First-principles data

| crystal | system | theory | remark | result |
|---|---|---|---|---|
| reaction Ni(CH2CHCH2)2* → Ni(CH2CHCH2)* + CH2CHCH2* on Ni-terminated δ-Ni2Si(100) (axes b < a < c) precovered with 5.7 Cl per nm² | 1.05 nm² cell | rev-vdW-DF2 | this method missed its lab check on clean surfaces' barriers; the saddle has no imaginary mode on a rigid slab; close to its periodic image, so may depend on the cell's size | activation barrier from the adsorbed reactant 0.49 eV; energy of the transition state relative to the gas-phase reactant -1.19 eV |
| hydroxylated α-Al2O3(0001), with 15.3 bridging OH per nm² | reaction O-H* + (O)2Zr(C5H5)(NMe2)* → (O)3Zr(C5H5)* + HNMe2 (later ligand exchange; following O-H* + ZrCp(NMe2)3 → O-Zr(C5H5)(NMe2)2* + HNMe2 and then O-H* + O-Zr(C5H5)(NMe2)2* → (O)2Zr(C5H5)(NMe2)* + HNMe2; the grafted Zr is bonded to three O of the surface), 1.37 nm² cell | r²SCAN+rVV10 | the proton has already passed before the step; the saddle may be that of another motion; the starting fragment isn't quite the equation's; so low a frequency is only rough | lower bound on the transition state's imaginary frequency 70 cm-1 |
| α-cristobalite SiO<sub>2</sub>(101) with a single-silanol density of 4.9 nm⁻² | reaction O-Ti(OMe)3* + H2O → O-Ti(OH)(OMe)2* + MeOH (co-reactant's ligand exchange; following O-H* + Ti(OMe)4 → O-Ti(OMe)3* + MeOH; the grafted Ti is bonded to one O and one OH of the surface), 1.63 nm² cell | r²SCAN+rVV10 | this method missed its lab check on barriers | activation barrier (from the adsorbed state) 0.32 eV; transition-state energy (relative to the separated reactants) -0.48 eV; reverse barrier (from the adsorbed products) 0.19 eV; overall barrier (largest rise from any state to a later one, desorption included) 0.97 eV |
| zircon (ZrSiO<sub>4</sub>) | interstitial magnesium atom | DD-RSH-CAM | this charge state isn't settled | distance from the Mg atom to its nearest neighbour, O (charge -1) 1.86 Å |